At the DFT (PBE) level, Y₂CO (101̄0) (space group #166) (4.0 Å film) (remark: doubtful: it includes the strain energy of another functional's geometry) shows a specific surface energy of 1.84 J/m². At the DFT (PBEsol) level, the (11-20) surface of Zr2AlC MAX phase (space group P63/mmc) (4.9 Å film) shows a specific surface energy of 2.23 J/m². At the DFT (r2SCAN) level, LiAg₂ (001) (space group #10) (13.5 Å film) shows a specific surface energy of 0.78 J/m². According to DFT (r2SCAN), C54-titanium disilicide (100) (4.8 Å film) (remark: doubtful: it includes the strain energy of another functional's geometry) has a specific surface energy of 2.01 J/m². At the PET-OMAD-S (machine-learned potential) level, Zn₄S₃Se (112̄0) (space group #156) (7.6 Å film) shows a specific surface energy of 0.41 J/m². According to DFT (r2SCAN), the (0001) surface of alpha-Ga2O3 (space group R-3c) (9.0 Å film) (remark: doubtful: it includes the strain energy of another functional's geometry) has a specific surface energy of 1.51 J/m². At the vdW-DF-cx level, Ba₃Al₂Si₂ (010) (space group #71) (5.1 Å film) (remark: doubtful: it includes the strain energy of another functional's geometry) shows a specific surface energy of 0.91 J/m². At the DFT (r2SCAN) level, TaW (010) (space group #65) (11.6 Å film) shows a specific surface energy of 2.92 J/m². According to DFT-LDA, orthorhombic iridium monosilicide (100) (5.6 Å film) (remark: doubtful: it includes the strain energy of another functional's geometry) has a specific surface energy of 3.16 J/m². At the DFT (PBEsol) level, PtPdSe₄ (010) (space group #14) (8.9 Å film) shows a specific surface energy of 0.59 J/m². At the vdW-DF2 level, the (010) surface of PdSeS (space group P21/c) (11.4 Å film) (remark: doubtful: it includes the strain energy of another functional's geometry) shows a specific surface energy of 0.58 J/m². At the MACE-MPA-0 (machine-learned potential) level, rhombohedral molybdenum diboride (112̄0) (9.0 Å film) shows a specific surface energy of 3.12 J/m². At the DFT (PBEsol) level, cubic dicalcium silicide (111) (12.4 Å film) (remark: doubtful: it includes the strain energy of another functional's geometry) shows a specific surface energy of 0.56 J/m². At the PET-OMat-S (machine-learned potential) level, NaCl-type indium monotelluride (110) (15.6 Å film) shows a specific surface energy of 0.24 J/m². According to PET-OMat-S (machine-learned potential), the (100) surface of ZrGa3 (space group I4/mmm) (5.9 Å film) has a specific surface energy of 1.36 J/m². According to DFT (PBEsol), CaCuP (112̄0) (space group #194) (8.1 Å film) (remark: doubtful: it includes the strain energy of another functional's geometry) has a specific surface energy of 1.19 J/m². At the DFT (r2SCAN) level, FePdSi₂ (100) (space group #4) (13.9 Å film) (remark: doubtful: it includes the strain energy of another functional's geometry) shows a specific surface energy of 1.22 J/m². At the DFT (PBE) level, layered hexagonal aluminum nitride (101̄0) (8.6 Å film) shows a specific surface energy of 1.86 J/m². At the DFT (PBE) level, Ga₃PAs₂ (112̄0) (space group #156) (7.9 Å film) shows a specific surface energy of 0.59 J/m². According to TPSS, the (001) surface of galena (PbS) (space group Fm-3m) (14.8 Å film) (remark: doubtful: it includes the strain energy of another functional's geometry) has a specific surface energy of 0.20 J/m². At the PW91 level, delta-Al₃Ni₂ (0001) (4.9 Å film) shows a specific surface energy of 1.72 J/m². According to DFT (PBEsol), CoCu (112̄0) (space group #166) (6.1 Å film) has a specific surface energy of 2.31 J/m². At the WC level, beta-nickel diarsenide (001) (8.9 Å film) (remark: doubtful: it includes the strain energy of another functional's geometry) shows a specific surface energy of 1.23 J/m². According to RPBE+D3, the (11-20) surface of Al2NP (space group P3m1) (6.9 Å film) (remark: doubtful: it includes the strain energy of another functional's geometry) has a specific surface energy of 0.55 J/m². At the DFT (PBEsol) level, AgPS₃ (010) (space group #12) (13.5 Å film) shows a specific surface energy of 0.25 J/m². According to MACE-MPA-0 (machine-learned potential), HgZnSSe (112̄0) (space group #156) (6.1 Å film) has a specific surface energy of 0.17 J/m². At the DFT (PBE) level, the (11-20) surface of YAlO3 (space group R-3c) (10.6 Å film) shows a specific surface energy of 1.22 J/m². At the MACE-MPA-0 (machine-learned potential) level, YAl₃N₄ (100) (space group #12) (19.8 Å film) shows a specific surface energy of 1.72 J/m². According to DFT (PBEsol), SnSiO₄ (010) (space group #65) (6.5 Å film) (remark: doubtful: it includes the strain energy of another functional's geometry) has a specific surface energy of 1.03 J/m². At the MACE-MPA-0 (machine-learned potential) level, the (010) face of iridium(III) selenide (Ir₂Se₃) (space group #60) (9.5 Å film) shows a specific surface energy of 0.63 J/m². At the PBE+D3(BJ) level, SnSeS (110) (space group #74) (5.4 Å film) (remark: doubtful: it includes the strain energy of another functional's geometry) shows a specific surface energy of 0.45 J/m². At the PET-OMat-S (machine-learned potential) level, the (0001) surface of dhcp Co (space group P63/mmc) (9.9 Å film) shows a specific surface energy of 2.07 J/m². Experiment gives Co (phase not stated) a mean surface energy of 1.95 J/m² (at melting point).